Calculated properties

Calculations on gaseous Mo(NtBu)Br2⁻ (quartet, anion of: dibromo(tert-butylimido)molybdenum) with PBE0-D3(BJ)//ωB97X-D3(BJ) (remark: a ground state's spin is unsure) yield a ΔE_elec (doublet − quartet) of 0.14 eV.
With B2GP-PLYP-D3(BJ)//ωB97X-D3(BJ), we obtain for gaseous Rh(O2CH)⁻ (quartet, anion of: (formato)rhodium) (remark: the doublet is spin-contaminated, so the true gap may differ much; a ground state's spin is unsure) a ΔE_elec (doublet − quartet) of 0.15 eV.